Computed values

Formula	Symmetry	Theory	Remark	Magnetic moment [μB/atom]
MnPo$_{2}$	Pa$\bar{3}$	r2SCAN+rVV10	-	0.00
ScWAs$_{3}$	Cm	r2SCAN+rVV10	-	0.00
NbSeO$_{4}$	P1	r2SCAN+rVV10	-	0.00
PdTi$_{2}$S$_{4}$	C2/m	r2SCAN+rVV10	-	0.00
GaZrO$_{4}$	P1	r²SCAN	-	0.03
RbSr$_{2}$AsI$_{2}$	P$\bar{6}$m2	r²SCAN	-	0.00
Mn$_{8}$Si	Cmcm	r²SCAN	the magnetic order is undecided	0.00
Bi1 Co2 Ir1	P$\bar{3}$	r2SCAN+rVV10	the magnetic order is undecided	0.92